First-principles data

| Compound | Case | Theory | Remark | Result |
|---|---|---|---|---|
| Si(110) with H termination away from the reaction site | reaction Ga(CH3)3(g) → Ga(CH3)2* + CH3* (dissociative adsorption) at two bonded surface atoms (bare Si and bare Si), surface cell area 1.25 nm² | r²SCAN+rVV10 | this method missed its lab check on barriers; the saddle may be that of another motion | activation energy from the adsorbed state 0.03 eV; transition-state energy relative to the separated reactants -0.70 eV; reverse activation barrier with an intermediate as starting state 2.18 eV; overall energy barrier (largest rise from any state to a later one) 0.03 eV |
| alpha-cristobalite SiO<sub>2</sub> (101) surface, single silanol coverage 4.9 /nm² | reaction O-Sn(NMe2)3* + NH2 → O-Sn(NMe2)2(NMeCH2)* + NH3 (hydrogen abstraction by a radical; following O-H* + Sn(NMe2)4 → O-Sn(NMe2)3* + HNMe2; the grafted Sn is bonded to one O of the surface), surface cell area 1.63 nm² | ωB97M-V//r²SCAN+rVV10 | not checked against measurements; a lower path may exist; depends on whether the radical takes a hydrogen bond | activation energy from the adsorbed state 0.10 eV; transition-state energy relative to the separated reactants 0.10 eV; reverse reaction barrier relative to the adsorbed product state 1.47 eV; energetic span δE, max(E<sub>j</sub> − E<sub>i</sub>) with state j after state i, desorption included 0.56 eV |